Q: What does DFT-HSE06 give for interstitial Cu in bixbyite In2O3 (Ia-3) (remark: a lower state may be missing; this method missed its lab check)?
A: The lowest charge state that is stable is 0.00 e.

Task: estimate the DFT-r2SCAN result for a Si vacancy near the interface of SiO2 on Si(001) under 1.5% biaxial compression (2.1 Å into the Si from interface 1, at a site bonded to 4 Si) (remark: one site in one model; the same calculation in HSE06 missed its lab check).
Answer: E(+1/0) − EV, with EV of Si 0.17 eV and E(0/-1) − EV, with EV of Si 0.26 eV

Q: What does rev-vdW-DF2//r2SCAN+rVV10 give for AlMe2Cl adsorbed on amorphous Al2O3 with 7.2 OH per nm² (molecularly adsorbed at 0.90 per nm²) (remark: not checked against measurements; one small patch, and a learned potential made the glass; counts from the monomer, though the vapour can be largely dimers; the surface is metastable, as it has a lower form; a bond of the surface opens)?
A: The adsorption energy E_ads (negative = exothermic) is -1.94 eV.

Task: estimate the DFT-r2SCAN result for Cu on Si's site in diamond cubic Si (Fd-3m) (charge -1) (remark: rough, as its electronic state depends on the k-points; sensitive to a small gap between the defect's levels).
Answer: on-site IFC of Cu (softest axis) 6.5 eV/Å², Cu self-force constant in the principal direction of intermediate stiffness 10.1 eV/Å² and on-site force constant of Cu along the stiffest direction 10.3 eV/Å²

Q: What does rev-vdW-DF2 give for TaN adsorbed on N-terminated ε-TaN(10-11)?
A: The q_Bader(ads) is -0.58 e, the ΔΦ upon adsorption (1 adsorbate per 1.12 nm²) is -0.25 eV and the highest harmonic wavenumber of the adsorbate is 719 cm-1.

Task: estimate the rev-vdW-DF2 with spin-orbit coupling result for parallel-stacked bilayer MoS2 in AbA BcB registry (strain: -1% biaxial, stacking order: bottom → top, anions: uppercase) (remark: not checked against measurements).
Answer: VBM at Γ relative to the vacuum level above -5.810 eV, fraction of the VBM state localized on layer 1 from the bottom 47 %, fraction of the VBM state localized on layer 2 from the bottom 53 %, conduction band edge at a fraction 0.53 of the path from Γ to K with respect to the vacuum level above the slab -4.510 eV, projected weight of the lowest-energy conduction band state on layer 1 from the bottom 60 % and projected weight of the lowest-energy conduction band state on layer 2 from the bottom 40 %

Task: estimate the r2SCAN on r2SCAN+rVV10 geometries result for a free-standing (001) film of 6 cation layers cut from antipolar orthorhombic (Pbca) HfO2 (indexed on a 10.0 × 5.2 × 5.0 Å cell, with 2 HF taken up on each face per 52 Å² cell) (remark: not checked against measurements; sensitive to the arrangement of H).
Answer: absolute vacuum-level difference between the two surfaces 0.00 eV

Q: What does DFT-r2SCAN give for an O atom (neighbours Zn at 1.83 Å (which has 3 O), Zn at 1.90 Å (4 O), Zn at 1.94 Å (4 O); 2.76 Å from the defect) at an O vacancy holding one H (charge +1; as H on metal; the missing O was bonded to 1 Ga and 2 Zn; nearest metals Ga at 1.9 Å, Zn at 2.0 Å, Zn at 2.6 Å, Zn at 2.8 Å and Zn at 2.9 Å) in amorphous gallium zinc oxide with an atomic Ga:Zn ratio of 1:5 (remark: not checked against measurements; a learned potential made the glass; includes a lasting rearrangement of the glass; without the cell's charged background, about 0.2 eV higher per unit of positive charge; with the core hole its sign may differ)?
A: The initial-state O 1s core-level shift (CLS) from the mean O binding energy in the defect-free film is -0.43 eV and the initial-state O 1s core-level shift (CLS) from the same atom's binding energy in the pristine structure is 0.51 eV.

Task: estimate the ωB97M-V//ωB97X-D3(BJ) result for the gas-phase dissociative electron attachment e⁻ + Ti(SiH3)(OMe)3 → Ti(OMe)3 + SiH3⁻ (remark: not checked against measurements).
Answer: 0 K thermochemical threshold energy 0.52 eV

Task: estimate the PBE0-D3(BJ)//ωB97X-D3(BJ) result for the gas-phase ion-pair formation e⁻ + NMe2Pr → (CH3)2NCH2CH2⁺ (rearranged) + CH3⁻ + e⁻ (parent molecule: N,N-dimethylpropylamine) (remark: not checked against measurements).
Answer: 0 K thermochemical threshold energy 8.46 eV

Task: estimate the r2SCAN on r2SCAN+rVV10 geometries result for an N atom (in C11H24N3Zr, which has no bond to the surface; bonded to H, 2 C and Zr) of reacted ZrCp(NMe2)3 (turned into C11H24N3Zr (with H from the slab, with no bond to the surface)) on Ru(0001), with a full layer of H in fcc hollows (coverage 0.99 per nm²) (remark: other products may be lower).
Answer: Q_Bader of N (ground state) -1.23 e

Task: estimate the rev-vdW-DF2//r2SCAN+rVV10 result for the reaction Ru(tmm)(CO)3 → Ru(tmm)(CO)2* + CO (Ru(tmm)(CO)3 = tricarbonyl(trimethylenemethane)ruthenium) at a full inhibitor layer of hexafluoroacetylacetone (enol) (bound by Hhfac + NH2* → C5HO2F6* + NH3; 1.7 per nm²) on amorphous Si3N4 with 4.3×10¹⁴ cm⁻² NH2 and 4.3×10¹⁴ cm⁻² NH (simulation cell cross-section 1.16 nm²) (remark: not checked against measurements; its edge-sharing tetrahedra may be unusually reactive; one patch of a glass that a learned potential made; the slab has a lower form).
Answer: ΔE_rxn (separated reactants → adsorbed products) 1.89 eV and overall reaction energy, separated reactants to separated products 1.48 eV

Task: estimate the LAK on r2SCAN geometries result for an O atom (bonded to 3 In; 3.81 Å from the defect) at interstitial H (charge -1; as a hydroxyl; nearest metals Zn at 2.5 Å, In at 2.8 Å, In at 2.8 Å, Ga at 3.0 Å and Ga at 3.1 Å) in amorphous indium gallium zinc oxide with an atomic ratio of In:Ga:Zn = 4:1:1 (remark: such values missed their lab check; a learned potential made the glass; it may ionize in a larger cell; metals trap two of the electrons, and in HSE06 such forms are almost never as stable as charge +1).
Answer: ¹⁷O quadrupolar coupling constant C_Q 4.62 MHz

Q: What does r2SCAN+rVV10 give for layered hexagonal AlN (layers constrained to be planar) with 16.7% of the cations replaced by B atoms that fill adjacent basal planes one after another (σ = 0, Al40B8N48 supercell)?
A: The ECN of Al is 3.9, the mean bond length around Al is 1.882 Å, the ECN of B is 3.2, the mean bond length around B is 1.554 Å, the ECN of N is 3.5 and the mean bond length around N is 1.796 Å.

Q: What does r2SCAN+rVV10 give for the etch step (*Ge)GeH3 + H(g) → *Ge• + GeH4(g) (H• breaking the last Ge-Ge back bond; once the site has reacted with 2 H2) on (111) surface of germanium with every outermost atom terminated by a single hydrogen atom (supercell cross-section 1.25 nm²) (remark: this method missed its lab check on barriers; no saddle was found; semilocal DFT tends to lower or remove radicals' barriers)?
A: The Ea from the start of the path is 0.00 eV and the overall energy barrier (largest increase from any state to a subsequent one, including desorption) is 0.25 eV.

Task: estimate the HSE06+rVV10 on r2SCAN+rVV10 geometries result for 1T-HfS2 monolayer, free-standing, with one top-side S point vacancy and one Pd atom (remark: the same calculation in r2SCAN+rVV10 missed its lab check).
Answer: adsorption energy at the most stable site, relative to the isolated atom (positive = bound) 4.90 eV, transition-state energy relative to the isolated atom, for passage through the sheet -2.21 eV, energy of the lowest-energy site referenced to the adatom on the pristine sheet -1.64 eV and energy relative to an adatom on the pristine sheet at the transition state for passing through 1.05 eV

Task: estimate the HSE06 ΔSCF on r2SCAN+rVV10 geometries result for a Cl atom (bonded to 2 Zr of the surface) of the adsorbed product of the step MoO2Cl2 → MoO2Cl* + Cl* on bare m-ZrO2(-111) surface (surface coverage 0.75 nm⁻²) (remark: not checked against measurements; the product may have lower forms).
Answer: Cl 2p3/2 CLS vs. Mo-bonded Cl in gas-phase MoO2Cl2 -3.34 eV

Task: estimate the RPBE result for Zr-doped Σ11 (113)[1-10] symmetric tilt grain boundary in fcc Cu (solute concentration at the boundary of 1 atom/0.85 nm²) (remark: the same calculation in r2SCAN missed its lab check).
Answer: E_seg at the most favorable segregation site, relative to a substitutional site in bulk Cu (negative if bound) -0.36 eV

Q: What does ωB97M-V//ωB97X-D3(BJ) give for the gas-phase dissociation HfCl3(StBu)⁻ → HfCl3⁻ + StBu (remark: not checked against measurements)?
A: The dissociation energy D_0 is 3.72 eV.

Task: estimate the r2SCAN+rVV10 result for a freestanding Hf0.5Zr0.5O2 membrane with (-101) faces and 8 cation layers, derived from the monoclinic P21/c polymorph (alternate-plane Hf/Zr ordering, with in-plane lattice relaxation, areas of the bulk-truncated slab, bare surfaces) (remark: the same calculation in HSE06 missed its lab check; the k-mesh can miss a band edge).
Answer: IP (bulk VBM, average of both sides) 6.84 eV

Task: estimate the RPBE result for diffusion of Se along the Σ9 (221)[1-10] symmetric tilt grain boundary of fcc Ag (remark: the same calculation in r2SCAN missed its lab check).
Answer: Em of the Se–vacancy complex on Ag sites, ∥ [1-10] 0.20 eV, Em of the Se–vacancy complex on Ag sites, ∥ [11-4] 0.48 eV, Se interstitial(cy) migration barrier along [1-10] 0.39 eV and Se interstitial(cy) migration barrier along [11-4] 0.64 eV

Task: estimate the r2SCAN+rVV10 result for P21/c HfO2 co-doped with 12.5% Al and 6.25% Ge on the cation sublattice, charge-compensated by vacancies on 3.12% of O sites (stress-free, Hf26Al4Ge2O62 SQS supercell, one configuration).
Answer: mean static dielectric constant at fixed strain 18.0, lowest principal low-frequency permittivity at constant strain, electronic plus ionic 15.6, median principal value of the static relative permittivity tensor, constant strain 18.5 and highest principal static relative permittivity at constant strain 19.7

Q: What does harmonic transition-state theory on optB88-vdW//rev-vdW-DF2 give for the decomposition of surface-bound BH3 to surface-bound BH2 and H on Rh(111) with 23.8 coadsorbed B atoms per nm² (cell cross-section 1.01 nm^2) (remark: the same calculation in rev-vdW-DF2 missed its lab check on clean surfaces' barriers; the layer has a lower arrangement that the search missed; the surface itself rearranges; counts from the reactant's rearranged layer; the top may be too high, as its layer is in a higher form than the reactant's)?
A: The common logarithm of the reaction probability per molecule striking the surface from the gas at 300 °C is 0.0.

Task: estimate the ωB97M-V/C-PCM//B3LYP-D4 result for the cleavage of the B–O bond in the borosilicate glass model cluster B(OH)2–OSi(OH)3 by aqueous H3PO4 in the presence of H3O⁺ (microsolvated by 3 additional H2O, c(preassociated etchant) = 1 mol/L, associative path) (remark: this method missed its lab check; the change with temperature is unreliable).
Answer: log10(k_Eyring/s⁻¹) per bond at 80 °C with 1 mol/L pre-associated etchant 2.0 and log10(k_Eyring/s⁻¹) per bond at 160 °C with 1 mol/L pre-associated etchant 2.0